Simulation summary

Task: estimate the r2SCAN+rVV10 result for polar orthorhombic (Pca21) Hf0.5Zr0.5O2 with In on 12.5% of the cation sites and Nb on 12.5% of the cation sites (stress-free, one quasi-random Hf12Zr12In4Nb4O64 cell, uniform polarization reversal through the tetragonal structure) (remark: this method missed its lab check; real films switch at far lower fields).
Answer: intrinsic E_c from the steepest slope of the path (forward) 9.5 MV/cm and backward-switching intrinsic E_c, from the steepest gradient of the energy–polarization path 12.9 MV/cm

Task: estimate the r2SCAN result for ZrO2 (polar orthorhombic Pca2₁) doped with Y on 6.25% of the cation sublattice and charge-balanced by vacancies on 1.56% of O sites (biaxially strained (-3%) (001) film, single Zr30Y2O63 SQS, coherent polarization reversal through the tetragonal structure) (remark: the same calculation in r2SCAN+rVV10 missed its lab check; real films switch at far lower fields).
Answer: intrinsic E_c from the steepest slope of the path (forward) 7.6 MV/cm and backward-switching intrinsic E_c, from the steepest gradient of the energy–polarization path 6.3 MV/cm

Task: estimate the LDA result for cerium-doped Pca2_1 ZrO2 (12.5% of cation sites) with the dopants filling neighbouring cation planes perpendicular to the polar c axis successively (zero stress, Zr28Ce4O64 supercell, homogeneous switching with the polar and spacer layers exchanging roles) (remark: the same calculation in r2SCAN+rVV10 missed its lab check; real films switch at far lower fields).
Answer: intrinsic E_c from the steepest slope of the path (forward) 6.9 MV/cm and backward-switching intrinsic E_c, from the steepest gradient of the energy–polarization path 6.8 MV/cm

Task: estimate the r2SCAN+rVV10 result for Hf0.5Zr0.5O2 (polar orthorhombic Pca2₁) doped with Gd on 6.25% of the cation sublattice and charge-balanced by vacancies on 1.56% of O sites ((111) film with ε_xx = ε_yy = -1% in the film plane, one Hf15Zr15Gd2O63 SQS supercell, homogeneous reversal via space group Pbcm, O atoms traversing the cation planes) (remark: this method missed its lab check; real films switch at far lower fields).
Answer: intrinsic E_c from the steepest slope of the path (forward) 16.6 MV/cm and backward-switching intrinsic E_c, from the steepest gradient of the energy–polarization path 15.4 MV/cm